Calculated properties

* amorphous InGaZnO4, O atom (neighbours Zn at 1.87 Å (which has 4 O), In at 2.07 Å (6 O), In at 2.18 Å (5 O), In at 2.60 Å (6 O)), defect-free, quenched sample 2, 1 eV broadening, energy scale calibrated to ZnO's measured peak: r2SCAN with half a core hole (remark: such values missed their lab check; a learned potential made the glass) oxygen K-edge photoabsorption onset (defined by σ reaching 0.25 Mb) 531.64 eV, absorption-weighted mean photon energy ⟨E⟩ at the O K edge from 528 to 548 eV 538.69 eV, O K-edge NEXAFS peak position (1st of 3) 533.4 eV, O K-edge XAS peak position (peak 2 of 3) 536.7 eV, energy position of peak 3 of 3 in the O K-edge absorption spectrum 539.6 eV